[SevenNet-0 (machine-learned potential)] Sn2Si2Ge (Cm): polycrystalline P-wave velocity = 4.099 km s⁻¹, transverse sound velocity vt of the polycrystalline aggregate = 1.927 km s⁻¹, Debye characteristic temperature from elastic data = 215.7 K
[LDA] Ca4MgTe3S2 (Imm2): formation enthalpy = -1.74 eV per atom
[LDA] CdSc2O (R3m): N(E) within ~0.2 eV of EF = 0.638 states/eV per atom, ⟨vF⟩ = 2.601 10⁵ m/s
[PET-OMat-S (machine-learned potential)] TaIrPtZn (I-4m2): softest optical mode frequency at q = 0 (negative if unstable) = 114.8 cm⁻¹
[HSEsol] TiRh2Li (P4/mmm): bulk elastic modulus = 163 GPa
[r2SCAN] Co9NiIr2 (P-62m): formation enthalpy = -0.01 eV per atom
[LDA (VWN)] YScC (P2/m): N(E) within ~0.4 eV of EF = 0.847 states/eV per atom
[optPBE-vdW] In2Al3N3P2 (R3m): V/N = 16.5 A^3/atom